First-principles data

1. RbNa₃Mg₄F₁₂ (#146), ion: Na, by: vacancy, directions: 1: a learned potential (on structures that it relaxed and DFT didn't) Na vacancy migration barrier along the lowest-energy path (machine-learning potential) 1.06 eV